| Formula | Symmetry | Functional | Remark | Energy of mixing from HfZrCo2Zn and HfZrCo2Cd in the Imm2 structure [meV/atom] |
|---|---|---|---|---|
| Hf2Zr2Co4ZnCd | C2, #5 | LAK | doubtful: it includes the strain energy of another functional's geometry | 1.069 |